* cubic CdS(110)/ScVO₄(101): r²SCAN+rVV10 with HSE06 band edges VBO (CdS − ScVO₄) 1.80 eV, CBO (CdS − ScVO₄) -0.23 eV
* RhTe(101̄0) with a Ti₂AlN(0001) overlayer: r²SCAN+rVV10 work per unit area to separate the interface into two free surfaces 3.95 J/m^2, shortest distance across the interface 2.54 Å, contact potential difference Φ(Ti₂AlN) − Φ(RhTe) 0.08 eV
* NiAl(111)/Mg₄Nb₂O₉(0001): r²SCAN+rVV10 with HSE06 band edges (remark: this method failed a lab check: a barrier's change between two metals on one substrate) Schottky barrier height for electrons 0.48 eV, Schottky barrier height for holes 4.76 eV
* Sc₂Se₃(001)/Sr₂GeSe₄(100): r²SCAN+rVV10 with HSE06 band edges VBO (Sc₂Se₃ − Sr₂GeSe₄) 1.28 eV, CBO (Sc₂Se₃ − Sr₂GeSe₄) -0.10 eV